crystal	system	theory	remark	result
substitutional Cl at the Al site 4.4 Å below the Al/Ir-terminated IrAl(110) surface	-	BEEF-vdW on rescaled rev-vdW-DF2 geometries	the same calculation in rev-vdW-DF2 missed its lab check on pure metals	substitution energy (Cl taken from gaseous HCl minus ½ H2, Al returned to solid Al) 7.27 eV
As in place of one Ir atom 3.5 Å below the Si-terminated IrSi(011) surface	axes b < a < c	r2SCAN+rVV10 on rescaled rev-vdW-DF2 geometries	the same calculation in rev-vdW-DF2 missed its lab check on pure metals; a whole plane shifted sideways, so it may depend on the slab's size	substitution energy (As taken from gaseous AsH3 minus 3/2 H2, Ir returned to solid Ir) 1.86 eV
substitutional Mo at the Ti site 4.0 Å below the Al-terminated Al₃Ti(110) surface	-	BEEF-vdW on rescaled rev-vdW-DF2 geometries	the same calculation in rev-vdW-DF2 missed its lab check on pure metals	substitution energy (Mo taken from solid Mo, Ti returned to solid Ti) 0.08 eV
Ni in place of one Pd atom in the top plane of the Pd(111) surface	-	RPBE on rescaled rev-vdW-DF2 geometries	the same calculation in rev-vdW-DF2 missed its lab check on pure metals; magnetic, but relaxed without spin	substitution energy (Ni taken from ferromagnetic solid Ni, Pd returned to solid Pd) 0.35 eV
oxygen incorporated substitutionally at one site in the highest atomic plane of the stepped iridium (211) surface	O displaced from the lattice site after relaxation	r2SCAN+rVV10 on rescaled rev-vdW-DF2 geometries	the same calculation in rev-vdW-DF2 missed its lab check on pure metals	substitution energy (O taken from gaseous H2O minus H2, Ir returned to solid Ir) 0.56 eV; segregation energy (from the like site 4.6 Å deep, negative if this site is favored) -3.63 eV
Ni-substituted PtSi(011) (Si-terminated, one Si → Ni, site depth 1.9 Å)	axis convention b < a < c	RPBE on rescaled rev-vdW-DF2 geometries	the same calculation in rev-vdW-DF2 missed its lab check on pure metals; metastable, as a structure with a displaced host atom lies lower	substitution energy (Ni taken from ferromagnetic solid Ni, Si returned to solid Si) 0.96 eV; segregation energy (from the like site 5.1 Å deep, negative if this site is favored) 0.05 eV
Sb-substituted CoSi₂(111) (Si-terminated, one Si → Sb, site depth 1.5 Å)	-	r2SCAN+rVV10 on rescaled rev-vdW-DF2 geometries	the same calculation in rev-vdW-DF2 missed its lab check on pure metals; the thin clean slab is slightly more stable with its upper planes slid; metastable, as the impurity lies lower away from the site	substitution energy (Sb taken from gaseous SbH3 minus 3/2 H2, Si returned to solid Si) 0.39 eV; segregation energy (from the like site 6.1 Å deep, negative if this site is favored) 0.01 eV
substitutional O at the Ti site 1.8 Å below the Si-terminated C54-TiSi₂(111) surface	shortest axis a, longest axis c, oxygen relaxes out of the lattice site	r2SCAN+rVV10 on rescaled rev-vdW-DF2 geometries	the same calculation in rev-vdW-DF2 missed its lab check on pure metals; the clean surface is partly reconstructed; metastable, as the impurity lies over 1 eV lower away from the site	substitution energy (O taken from gaseous H2O minus H2, Ti returned to solid Ti) 3.30 eV; segregation energy (from the like site 4.7 Å deep, negative if this site is favored) -0.30 eV
C in place of one Nb atom 1.2 Å below the Si-terminated NbSi2(10-12) surface	C relaxes off the site	rev-vdW-DF2	this method missed its lab check on pure metals; metastable, as the impurity lies over 1 eV lower away from the site	substitution energy (C taken from gaseous CH4 minus 2 H2, Nb returned to solid Nb) 5.67 eV; segregation energy (from the like site 4.1 Å deep, negative if this site is favored) -1.13 eV
Ge in place of one Si atom in the top plane of the Si-terminated MnP-type RhSi(011) surface	axes b < a < c	BEEF-vdW on rescaled rev-vdW-DF2 geometries	the same calculation in rev-vdW-DF2 missed its lab check on pure metals	substitution energy (Ge taken from solid Ge, Si returned to solid Si) 0.13 eV; segregation energy (from the like site 4.2 Å deep, negative if this site is favored) -0.53 eV
Ru on W's site in amorphous W50Si20N30	mean over sites	PBEsol on r2SCAN geometries	not checked against measurements; a learned potential made the glass	substitution energy (against bulk Ru and bulk W) 0.42 eV
Cu_Ni in NiSi(010) (Ni/Si-terminated, site depth 1.6 Å)	axis convention b < a < c	RPBE on rescaled rev-vdW-DF2 geometries	the same calculation in rev-vdW-DF2 missed its lab check on pure metals	substitution energy (Cu taken from solid Cu, Ni returned to ferromagnetic solid Ni) 1.19 eV; segregation energy (from the like site 5.0 Å deep, negative if this site is favored) -0.07 eV
Ga_Al in CoAl(110) (Al/Co-terminated, site depth 4.1 Å)	-	BEEF-vdW on rescaled rev-vdW-DF2 geometries	the same calculation in rev-vdW-DF2 missed its lab check on pure metals	substitution energy (Ga taken from gaseous GaH3 minus 3/2 H2, Al returned to solid Al) -0.66 eV
B_Ta substitutional defect in amorphous Ta₃₆Si₁₄N₅₀	sample mean, one value per site	RPBE on r2SCAN geometries	not checked against measurements; a learned potential made the glass; only 1 site gave a value	substitution energy (against bulk B and bulk Ta) 1.21 eV
one As dopant at a first-layer Ru lattice site of the Ru(101̄0) slab	-	BEEF-vdW on rescaled rev-vdW-DF2 geometries	the same calculation in rev-vdW-DF2 missed its lab check on pure metals	substitution energy (As taken from gaseous AsH3 minus 3/2 H2, Ru returned to solid Ru) -2.44 eV; segregation energy (from the like site 4.6 Å deep, negative if this site is favored) -2.55 eV
Mg-substituted Al₃Ta(110) (Al-terminated, one Al → Mg, site depth 1.1 Å)	-	r2SCAN+rVV10 on rescaled rev-vdW-DF2 geometries	the same calculation in rev-vdW-DF2 missed its lab check on pure metals	substitution energy (Mg taken from solid Mg, Al returned to solid Al) 0.98 eV; segregation energy (from the like site 4.0 Å deep, negative if this site is favored) -0.04 eV
one W atom replacing one Si atom 4.4 Å under the Si-terminated (112) face of MoSi₂ in its tetragonal form	-	rev-vdW-DF2	this method missed its lab check on pure metals	substitution energy (W taken from solid W, Si returned to solid Si) 2.47 eV
Ag_Al in CuAl₂(001) (θ phase, Al termination, depth 2.3 Å)	-	RPBE on rescaled rev-vdW-DF2 geometries	the same calculation in rev-vdW-DF2 missed its lab check on pure metals	substitution energy (Ag taken from solid Ag, Al returned to solid Al) 0.47 eV; segregation energy (from the like site 4.7 Å deep, negative if this site is favored) 0.05 eV
As-doped Rh(100) (one substitutional dopant, site 1.8 Å below the surface)	-	BEEF-vdW on rescaled rev-vdW-DF2 geometries	the same calculation in rev-vdW-DF2 missed its lab check on pure metals	substitution energy (As taken from gaseous AsH3 minus 3/2 H2, Rh returned to solid Rh) -0.94 eV; segregation energy (from the like site 3.7 Å deep, negative if this site is favored) -0.18 eV
Ru in place of one Mo atom 0.7 Å below the Mo(111) surface	-	rev-vdW-DF2	this method missed its lab check on pure metals	substitution energy (Ru taken from solid Ru, Mo returned to solid Mo) 0.10 eV; segregation energy (from the like site 5.2 Å deep, negative if this site is favored) -0.46 eV
one Ga dopant at a first-layer Al lattice site of the Al(111) slab	-	BEEF-vdW on rescaled rev-vdW-DF2 geometries	the same calculation in rev-vdW-DF2 missed its lab check on pure metals	substitution energy (Ga taken from gaseous GaH3 minus 3/2 H2, Al returned to solid Al) -1.50 eV; segregation energy (from the like site 4.7 Å deep, negative if this site is favored) -0.31 eV
Al-terminated RuAl(100) slab with one As atom substituted for Al in its uppermost atomic plane	-	rev-vdW-DF2	this method missed its lab check on pure metals	substitution energy (As taken from gaseous AsH3 minus 3/2 H2, Al returned to solid Al) -0.66 eV; segregation energy (from the like site 5.8 Å deep, negative if this site is favored) -0.46 eV
W-substituted TaSi₂(101̄2) (Si-terminated, one Si → W, site depth 0.4 Å)	-	r2SCAN+rVV10 on rescaled rev-vdW-DF2 geometries	the same calculation in rev-vdW-DF2 missed its lab check on pure metals	substitution energy (W taken from solid W, Si returned to solid Si) 3.01 eV; segregation energy (from the like site 4.2 Å deep, negative if this site is favored) 0.54 eV
Ge in place of one Si atom 4.4 Å below the Co/Si-terminated CoSi(100) surface	-	r2SCAN+rVV10 on rescaled rev-vdW-DF2 geometries	the same calculation in rev-vdW-DF2 missed its lab check on pure metals; the slab may have a lower magnetic state; the clean slab may be magnetic	substitution energy (Ge taken from solid Ge, Si returned to solid Si) 1.04 eV